First-principles data

## gas-phase dissociation nPrSH⁻ (in loosely held pieces) → CH3CH2CH2S⁻ + H, parent molecule: 1-propanethiol
ωB97M-V//ωB97X-D3(BJ) results
remark: not checked against measurements; the ion is at best metastable
dissociation energy at 0 K: 1.09 eV

## Cl loss from CClBrI⁺ to give CBrI⁺ in the gas phase
ωB97M-V//ωB97X-D3(BJ) results
remark: not checked against measurements
dissociation energy at 0 K: 3.82 eV

## gas-phase dissociation InMe(OAc)⁺ → In(OAc)⁺ + CH3
ωB97M-V//ωB97X-D3(BJ) results
remark: not checked against measurements
dissociation energy at 0 K: 3.09 eV

## loss of NH₂⁺ from gaseous BF₂(NH₂)⁺ to leave neutral BF₂
ωB97M-V//ωB97X-D3(BJ) results
remark: not checked against measurements
dissociation energy at 0 K: 6.06 eV

## gas-phase dissociation AsH(NMe2)⁺ → AsH⁺ + NMe2
ωB97M-V//ωB97X-D3(BJ) results
remark: not checked against measurements
dissociation energy at 0 K: 5.00 eV

## gas-phase dissociation PhPO3H2⁺ → C6H6O2P⁺ (SMILES O=[P](O)c1ccccc1) + OH, parent molecule: phenylphosphonic acid
ωB97M-V//ωB97X-D3(BJ) results
remark: not checked against measurements
dissociation energy at 0 K: 2.71 eV

## gas-phase dissociation GaMe(nPr)⁻ → Ga(nPr) + CH3⁻
ωB97M-V//ωB97X-D3(BJ) results
remark: not checked against measurements
dissociation energy at 0 K: 2.41 eV

## the gas-phase dissociation GeMe2(tBu)⁻ → GeMe(tBu) + CH3⁻
ωB97M-V//ωB97X-D3(BJ) results
remark: not checked against measurements
dissociation energy at 0 K: 3.38 eV

## gas-phase reaction GeH₂(OH₂)⁻ (weakly bound complex) → GeH(OH₂) + H⁻
ωB97M-V//ωB97X-D3(BJ) results
remark: not checked against measurements
dissociation energy at 0 K: 3.17 eV

## gas-phase reaction MoF₅(NH₂)⁻ → MoF₅ + NH₂⁻
ωB97M-V//ωB97X-D3(BJ) results
remark: not checked against measurements
dissociation energy at 0 K: 5.07 eV

## gas-phase dissociation MoCl(NMe2)⁻ → MoCl + NMe2⁻
ωB97M-V//ωB97X-D3(BJ) results
remark: not checked against measurements; a ground state's spin is unsure
dissociation energy at 0 K: 3.52 eV

## gas-phase dissociation Rh(NH2)(chd)⁺ → Rh(NH2)⁺ + chd, chd: 1,3-cyclohexadiene
ωB97M-V//ωB97X-D3(BJ) results
remark: not checked against measurements
dissociation energy at 0 K: 3.14 eV

## gas-phase dissociation GeMe3F⁺ → GeMe3 + F⁺
ωB97M-V//ωB97X-D3(BJ) results
remark: not checked against measurements
dissociation energy at 0 K: 13.57 eV

## the gas-phase dissociation AlH(OMe)2⁻ → AlH(OMe)⁻ + OCH3
ωB97M-V//ωB97X-D3(BJ) results
remark: not checked against measurements; the ion is at best metastable
dissociation energy at 0 K: 3.63 eV

## gas-phase dissociation InMe2(NSi2H6)⁻ → InMe(NSi2H6) + CH3⁻
ωB97M-V//ωB97X-D3(BJ) results
remark: not checked against measurements
dissociation energy at 0 K: 3.54 eV

## dissociation of gaseous Si₂Cl₆⁺ into Si(SiCl₃)Cl₂ and Cl⁺
ωB97M-V//ωB97X-D3(BJ) results
remark: not checked against measurements
dissociation energy at 0 K: 7.82 eV

## the gas-phase dissociation WHCl4⁺ → WHCl3 + Cl⁺
ωB97M-V//ωB97X-D3(BJ) results
remark: not checked against measurements
dissociation energy at 0 K: 7.47 eV

## gas-phase dissociation Zr(NH2)(NMe2)⁻ → Zr(NH2) + NMe2⁻
ωB97M-V//ωB97X-D3(BJ) results
remark: not checked against measurements; a ground state's spin is unsure
dissociation energy at 0 K: 3.70 eV

## loss of H₂O⁺ from gaseous ZrCl₄(OH₂)⁺ to leave neutral ZrCl₄
ωB97M-V//ωB97X-D3(BJ) results
remark: not checked against measurements
dissociation energy at 0 K: 2.95 eV

## unimolecular decomposition RuF₂⁻ → F + RuF⁻ in vacuum
ωB97M-V//ωB97X-D3(BJ) results
remark: not checked against measurements
dissociation energy at 0 K: 5.93 eV

## anion bond dissociation (OH⁻ → H + O⁻, gas phase)
ωB97M-V//ωB97X-D3(BJ) results
remark: not checked against measurements
dissociation energy at 0 K: 4.62 eV

## gas-phase dissociation BMe(OH2)⁺ → BMe⁺ + H2O
ωB97M-V//ωB97X-D3(BJ) results
remark: not checked against measurements
dissociation energy at 0 K: 2.46 eV

## gas-phase dissociation InCl3(NCMe)⁺ → InCl2(NCMe) + Cl⁺, NCMe: acetonitrile
ωB97M-V//ωB97X-D3(BJ) results
remark: not checked against measurements
dissociation energy at 0 K: 7.16 eV

## cleavage of an isolated As(SiH₃)⁻ ion into As⁻ and neutral SiH₃
ωB97M-V//ωB97X-D3(BJ) results
remark: not checked against measurements
dissociation energy at 0 K: 3.25 eV